Computed values

Task: estimate the DFT (r2SCAN) result for Y2PSe (space group Pmmn, No. 59).
Answer: DOS at the Fermi level 0.27 per eV per atom

Task: estimate the DFT (r2SCAN) result for La2Au3Al4Ge (space group P-4m2).
Answer: DOS at the Fermi level 0.34 per eV per atom

Task: estimate the DFT (r2SCAN) result for CaNiAs2 (space group I-4m2, No. 119).
Answer: DOS at the Fermi level 0.50 per eV per atom

Q: What does DFT (r2SCAN) give for Ba7Ru4O15Cl2 (space group R-3m, No. 166)?
A: The DOS at the Fermi level is 0.079 per eV per atom.

Task: estimate the DFT (r2SCAN) result for CoRuZnGe (space group F-43m).
Answer: DOS at the Fermi level 0.27 per eV per atom

Q: What does DFT (r2SCAN) give for Hf3Au5 (space group P4/mmm, No. 123)?
A: The DOS at the Fermi level is 0.45 per eV per atom.

Task: estimate the DFT (r2SCAN) result for Yb3GeO (space group Pnma, No. 62).
Answer: DOS at the Fermi level 0.29 per eV per atom

Task: estimate the r2SCAN+rVV10 result for MgTi4Te8 (space group R-3m).
Answer: DOS at the Fermi level 0.51 per eV per atom

Q: What does DFT (r2SCAN) give for Ca3Mg2Zn7 (space group R-3m, No. 166)?
A: The DOS at the Fermi level is 0.43 per eV per atom.

Q: What does DFT (r2SCAN) give for Ti8CN4 (space group R-3m, No. 166)?
A: The DOS at the Fermi level is 0.53 per eV per atom.

Q: What does DFT (r2SCAN) give for BaSr2Au2 (space group P4/mbm)?
A: The DOS at the Fermi level is 0.61 per eV per atom.

Task: estimate the DFT (r2SCAN) result for Mn2CoRh (space group Imm2).
Answer: DOS at the Fermi level 0.56 per eV per atom

Task: estimate the DFT (r2SCAN) result for Ba6PtIn2O (space group Fm-3m, No. 225).
Answer: DOS at the Fermi level 0.52 per eV per atom

Q: What does r2SCAN+rVV10 give for SnTeSe3 (space group P63mc)?
A: The DOS at the Fermi level is 0.024 per eV per atom.

Q: What does DFT (r2SCAN) give for MnFe2Co3Sn6 (space group P2/m, No. 10)?
A: The DOS at the Fermi level is 0.40 per eV per atom.

Task: estimate the r2SCAN+rVV10 result for Pt3Bi5Te (space group P2/m, No. 10).
Answer: DOS at the Fermi level 0.39 per eV per atom